DFT results

| Formula | System | Functional | Remark | Coating thickness t (highest atom of the surface before coating to highest atom of the monolayer, H ignored) [Å] |
|---|---|---|---|---|
| clean Rh(111) single-crystal surface | ordered monolayer of the phosphonic acid C6H2F5O3P (R-PO(OH)2 → RPO3H* + ½ H2, R = pentafluorophenyl), 3.22 molecules per nm², 2 per cell | rev-vdW-DF2 | this kind of calculation missed its lab check | 8.7 |